- gas-phase dissociation TeH(vinyl) → Te(vinyl) + H: B2GP-PLYP-D3(BJ)//ωB97X-D3(BJ) (remark: not checked against measurements) BDE at 0 K 2.58 eV
- gaseous Ta(OMe)4⁺, cation of: tetramethoxotantalum: ωB97M-V//ωB97X-D3(BJ) lowest-energy spin multiplicity 1
- an isolated pair of neutral Mg and La atoms, lowest electronic state found, spin-unrestricted: scalar-relativistic LDA (remark: unlike r2SCAN's) number of spin-up minus spin-down electrons with the atoms 0.6 Å apart 1, number of spin-up minus spin-down electrons with the atoms 0.7 Å apart 3, number of spin-up minus spin-down electrons with the atoms 1.1 Å apart 3, number of spin-up minus spin-down electrons with the atoms 1.2 Å apart 3, number of spin-up minus spin-down electrons with the atoms 1.5 Å apart 1, number of spin-up minus spin-down electrons with the atoms 1.6 Å apart 1
- NbPd$_2$ in Immm, No. 71, r2SCAN-optimized geometry with lattice parameters a < b < c: r2SCAN + Boltzmann transport with a constant mean free path (remark: not checked against measurements) three-axis average of the transverse orbital MR at a field-mean free path product of 100 T nm 0.44 %, three-axis average of the transverse orbital MR at a field-mean free path product of 1000 T nm 17 %, longitudinal orbital MR (three-axis average, field × mean free path = 100 T nm) 0.40 %, longitudinal orbital MR (three-axis average, field × mean free path = 1000 T nm) 13 %
- [SbF$_2$(OH)$_2$]- (solvent: water), sawhorse geometry, spin singlet: B3LYP-D4/C-PCM with no outer waters largest harmonic vibrational wave number ν̃ 3767 cm^-1
- alpha-Al$_2$O$_3$ in R$\bar{3}$c, No. 167, arsenic-on-oxygen substitution ($\mathrm{As_{O}}$), charge 0, spin 1/2, about C2 symmetry, nucleus: Al with 6 O at 1.86 to 1.97 Å, 4.72 Å from the atom with the most spin, mean of 2 alike: HSE06 (remark: the isotropic part lacks core polarization) ²⁷Al Fermi contact coupling A$_{iso}$ 12.9 MHz, ²⁷Al anisotropic hyperfine constant b (A∥ = a + 2b) 1.39 MHz
- Si dangling bond (backed by three C) with added SH near the interface of SiO2 on the polar faces of 4H-SiC, 0.8 Å deep in 4H-SiC, interface 1, Si-face (0001) 4H-SiC/SiO$_2$: r²SCAN (remark: one site in one model; the site was built around H, so may be tight; a lower structure may be missing; the passivant also bonds to other atoms; not checked against measurements) binding energy (positive if bound) relative to a free SH radical, charge 0 before and after 1.81 eV, binding energy (positive if bound) relative to a free SH radical (Fermi level at the VBM of 4H-SiC) 0.55 eV, binding energy (positive if bound) relative to a free SH radical (Fermi level at mid-gap of 4H-SiC) 1.81 eV, binding energy (positive if bound) relative to a free SH radical (Fermi level at the CBM of 4H-SiC) 1.81 eV
- WSi$_2$ in I4/mmm, No. 139, P randomly substituted for Si, c = 3.2/100 per lattice site, or 5% relative to Si sites only, static ions, directional average: LDA + Kubo-Greenwood on PBEsol geometries (remark: not checked against measurements; over 15% unsure, as the sampled cells differ; the extrapolation to zero broadening is over 20% unsure; the host has few or slow carriers, so it may be off severalfold) residual resistivity ρ$_0$ 12.2 micro-ohm cm, residual resistivity per unit defect concentration 3.8 μΩ cm per % of sites
- CH$_3$OH* → CH$_3$* + OH* step on the Si-terminated IrSi(011) surface, indexed with b < a < c: harmonic transition-state theory on optB88-vdW//rev-vdW-DF2 (remark: the same calculation in rev-vdW-DF2 missed its lab check on barriers) 200 °C forward rate constant, log10(k/s⁻¹) 3.4, 300 °C forward rate constant, log10(k/s⁻¹) 5.1, 400 °C forward rate constant, log10(k/s⁻¹) 6.4, log10 of the backward rate constant in site⁻¹ s⁻¹ at 300 °C and unit coverages -11.2, base-10 logarithm of the reactive sticking coefficient at 300 °C -3.4
- gas-phase reaction AsHMe2 → AsMe2 + H: CCSD(T)//PBE0-D3(BJ) BDE at 298 K 303.7 kJ/mol
- O interstitial near the o-HfO$_2$(100)/a-SiO$_2$ interface, within amorphous SiO$_2$, 6.2 Å off interface 2, attached to 2 Si in charge state q = 0, to 2 Si in charge state q = -2: HSE06 (remark: one site in one model; its depth differs with its charge; this method missed its lab check) E$_t$ − E$_V$ (0/-2, o-HfO$_2$) 2.87 eV, transition level below conduction band of orthorhombic HfO2 (0/-2) 3.16 eV, defect level (0/-2) above E$_V$ of a-SiO$_2$ 3.39 eV, E$_C$ − E$_t$ (0/-2, a-SiO$_2$) 4.08 eV
- fluorosilicate glass (SiOF) with 7% F (modelled as Si36F8O68), reaction Si-F + H2O → Si-OH + HF of one molecule with one Si-F bond, at one 1.58 Å bond picked as typical, with the attacked Si bonded to F at 1.58, O at 1.60, O at 1.60 and O at 1.63 Å, and the leaving F to 1 Si, with the molecule beside it, before it reacts: r2SCAN+rVV10 (remark: the glass is a bond-switching model) net atomic charge on the attacked Si (Bader) 3.27 e, partial charge (Bader) on the leaving F -0.84 e, Bader effective charge of the O atom originating from the molecule -1.25 e, Bader charge on the transferred H atom 0.62 e
- gas-phase dissociative electron attachment e⁻ + InCl2(StBu) → InCl2⁻ + StBu: B2GP-PLYP-D3(BJ)//ωB97X-D3(BJ) (remark: not checked against measurements) thermochemical threshold at 0 K -0.41 eV
- amorphous In-Ga-Zn oxide (In:Ga:Zn = 1:3:2), Zn atom (bonded to 4 O; 3.55 Å from the defect) at an O vacancy holding two H (charge +2; as one H on metal and a hydroxyl; the missing O was bonded to 2 Ga and 1 Zn; nearest metals Ga at 1.9 Å, Ga at 2.0 Å, Zn at 2.9 Å, Ga at 3.3 Å and Ga at 3.3 Å): LAK on r2SCAN geometries (remark: such values missed their lab check; a learned potential made the glass) ⁶⁷Zn quadrupole coupling constant (C_Q) -34.3 MHz
- Ru(0001) surface with a 1/4 ML p(2×2) oxygen adlayer in hcp hollow sites, surface Ru atom (bonded to 9 Ru, and to Cl of the adsorbate; 1.2 Å below the adsorbate-free surface's top heavy atom; one of 2 alike) beside intact adsorbed HfCl4, adsorbed at an areal density of 0.99/nm²: r2SCAN+rVV10 smallest bonded Ru–Ru distance 2.59 angstrom, length of the longest ruthenium–ruthenium bond 2.73 angstrom, Ru–Cl bond length to the adsorbate 2.49 angstrom
- amorphous InGaZnO$_4$ with a low mass density of 5.24 g cm⁻³, Ga atom (bonded to 4 O; 3.32 Å from the defect) at an O vacancy holding two H (charge 0; as two H on metals; the missing O was bonded to 2 In and 2 Zn; nearest metals Zn at 2.1 Å, In at 2.2 Å, Zn at 2.6 Å, In at 3.2 Å and Ga at 3.4 Å): LAK on r2SCAN geometries (remark: such values missed their lab check; a learned potential made the glass; includes a lasting rearrangement of the glass) nuclear quadrupole coupling constant C_Q of ⁷¹Ga 33.5 MHz
- theta-CuAl$_2$, gold-on-copper substitution ($\mathrm{Au_{Cu}}$): GGA-PBEsol (remark: not checked against measurements) minimum principal component of the elastic dipole tensor (positive = expansive) 5.3 eV, intermediate eigenvalue of the elastic dipole tensor (positive for lattice expansion) 5.3 eV, highest principal component of the elastic dipole tensor, P$_{max}$ (positive for expansion of the host) 7.4 eV
- interstitial P at the Σ9 (114)[1-10] symmetric tilt grain boundary in bcc W, one P atom per 0.21 nm² of boundary, pulled along its normal at 0 K with the lateral lattice held, 34-site bicrystal 4.5 Å across at its narrowest with boundaries 13 Å apart, strain counted from the clean bicrystal's length: r²SCAN distance between the W-W neighbours that the load stretches most (at 0% strain) 3.01 Å, centre-to-nearest-nucleus radius of the biggest void at 0% elongation 2.1 angstrom
- thermal ALD of CoAl on Al/Co-terminated CoAl(110) from Co(Me-amd)2, then Al(N(CH3)2)3, then H2, doses: 10 Pa for 2 s then 100 Pa for 10 s then 100 Pa for 10 s, with 5 s purges, Me-amd: N,N'-dimethylacetamidinate: a mean-field microkinetic model on optB88-vdW//rev-vdW-DF2 (worse than guessing on published processes) (remark: this model missed its lab check; the model has no sink for the precursor's carbon, so any that stays limits growth; self-limited growth) net Al growth per cycle at 400 °C 6.6 atoms/nm², net Co growth per cycle at 400 °C 6.0 atoms/nm²
- gas-phase dissociation SiCl(OMe)3⁻ → Si(OMe)3 + Cl⁻: ωB97M-V//ωB97X-D3(BJ) (remark: not checked against measurements; the ion is at best metastable) D(0 K) 0.89 eV
- gas-phase reaction ScH3 + NH3 → ScH2(NH2) + H2: ωB97M(2)//PBE0-D3(BJ) (remark: not checked against measurements) ΔH(298 K) of reaction -122.4 kJ/mol
- substitutional C at the Ta site 0.8 Å below the Si-terminated TaSi$_2$(10$\bar{1}$2) surface, optimized geometry has C off its nominal site: BEEF-vdW on rescaled rev-vdW-DF2 geometries (remark: the same calculation in rev-vdW-DF2 missed its lab check on pure metals; metastable, as a structure with a displaced host atom lies over 1 eV lower) substitutional incorporation energy (C supplied by gaseous CH$_4$ minus 2 H$_2$, displaced Ta going to crystalline Ta) 5.08 eV
- perovskite SrTiO$_3$ with 2 substitutional Y_Ti and 1 V_O in 8 formula units, most stable configuration found, fully relaxed, P1 symmetry, pseudocubic a ≤ b ≤ c: r2SCAN+rVV10 (remark: not checked against measurements; the cell is polar, so this may be a frozen ferroelectric's response; omits the quantum motion that keeps real SrTiO3 non-polar; includes local shifts around the defects) polarization estimated from nominal ionic charges 13.8 μC/cm2
- Al at the Σ11 (332)[1-10] symmetric tilt grain boundary in fcc Cu, one solute atom per 1.20 nm²: GGA-PBEsol (remark: the same calculation in r2SCAN missed its lab check) min E$_{seg}$ vs. substitutional solute in bulk Cu (E$_{seg}$ < 0: segregation favored) -0.16 eV
- bare Ru(0001) versus methylated amorphous SiO2 (a model of SiOCH), with 2.8 Si-CH3 and 1.4 OH per nm², initial uptake of bis(cyclopentadienyl)ruthenium after the inhibitor butanal (100 Pa; a layer with a one-molecule gap in each cell wherever it stays), precursor at 10 Pa: transition-state theory on rev-vdW-DF2//r2SCAN+rVV10 (no better than guessing on published processes) (remark: this method missed its lab check on sticking probabilities; first steps on ideal surfaces, not a film's selectivity; one patch of a glass that a learned potential made; the slab may have a lower form; this approach missed its lab check on selectivity; uptake on Ru(0001) may be too high; uptake on SiOCH may be too low) log10 of the uptake rate ratio of Ru(0001) to SiOCH at 150 °C 22.7, log10 of the uptake rate ratio of Ru(0001) to SiOCH at 250 °C 18.2, log10 of the uptake rate ratio of Ru(0001) to SiOCH at 350 °C 15.0
- C49 ZrSi$_2$(001)/O/C49 ZrSi$_2$(001) junction with 7.3 O atoms/nm², stack given from the bottom upwards, close-packed rows aligned: r2SCAN + Landauer transport (remark: this method missed its lab check on sharp joins of pure metals; an idealized interface; may not be converged; a lower structure may exist) RA product 6.09 fΩ m², average probability of electron reflection 69.4 %, G/A (Landauer) 0.1138 ×10¹⁵ S/m²
- dissociative attachment process e + CoCl(OH) → Cl⁻ + Co(OH) in the gas phase: ωB97M-V//ωB97X-D3(BJ) (remark: not checked against measurements; spin-contaminated) thermochemical threshold at 0 K 0.86 eV
- amorphous indium-zinc oxide (1:5 In:Zn), O atom (of a hydroxyl; neighbours Zn at 2.00 Å (which has 3 O), Zn at 2.01 Å (4 O), Zn at 2.02 Å (4 O); H at 1.021 Å; 1.02 Å from the defect) at interstitial H (charge -1; as a hydroxyl; nearest metals Zn at 2.4 Å, Zn at 2.5 Å, Zn at 2.5 Å, Zn at 2.6 Å and Zn at 2.7 Å): LAK ΔSCF on r2SCAN geometries (remark: a learned potential made the glass; metals trap two of the electrons, and in HSE06 such forms are almost never as stable as charge +1; includes a lasting rearrangement of the glass; without the cell's charged background, about 0.2 eV higher per unit of positive charge) O 1s binding energy relative to the average for oxygen in the defect-free film 1.00 eV
- 4H-SiC in P63mc, B on Si's site next to interstitial H, 4H polytype, charge -1, spin 1/2, on the hexagonal site of Si, about C3v symmetry, nucleus: Si with 4 C at 1.88 to 1.91 Å, 3.09 Å from the atom with the most spin, mean of 6 alike: HSE06 (remark: the isotropic part lacks core polarization) eigenvalue of A(²⁹Si) closest to zero -7.00 MHz, ²⁹Si hyperfine parameter A$_2$ (principal values ordered by magnitude) -7.35 MHz, ²⁹Si HF tensor principal value A$_{ii}$ (largest in magnitude) -12.2 MHz
- α-cristobalite SiO$_2$(101) surface with 4.9 single silanol groups per nm², O atom (in C2H7O2Si; bonded to H and O; accepting an H bond from O, donating an H bond to O) of the adsorbed product of the step O-SiMe2(NMe2)* + H2O2 → O-SiMe2(OOH)* + HNMe2 (earlier: SiMe2(NMe2)2 binds at O-H and loses NMe2 as HNMe2), adsorbed at an areal density of 0.61/nm²: r2SCAN ΔSCF on r2SCAN+rVV10 geometries (remark: not checked against measurements; the product may have lower forms) initial-state part of the O 1s shift (relative to O bonded to H and O in gaseous H2O2) 0.31 eV
- TiN(111) with a full monolayer of O at the next-layer N lattice sites and 1/3 ML H bonded to O, reaction O-H* + MoO2Cl2 → O-MoOCl2(OH)*, 0.93 nm² supercell: RPBE//r2SCAN+rVV10 (remark: not checked against measurements) ΔE$_{rxn}$ (separated reactants → adsorbed products) -0.05 eV
- WF$_6$ on clean monoclinic HfO$_2$(001), molecularly adsorbed at 0.95 per nm²: HSE06-D3//r2SCAN+rVV10 (remark: not checked against measurements; the surface is metastable, as it has a lower form; at best metastable, as a reacted form is lower in r2SCAN+rVV10; a bond of the surface opens) binding energy to the surface (negative if bound) -3.50 eV